Computed values

Q: What does GFN1-xTB (tight binding) give for InAl2As3 (space group P3m1)?
A: The V/N is 23.1 Å³ per atom.

Task: estimate the MACE-MPA-0 (machine-learned potential) result for ordered BaTe0.75Se0.25 (space group Pm-3m, No. 221).
Answer: V/N 42.7 Å³ per atom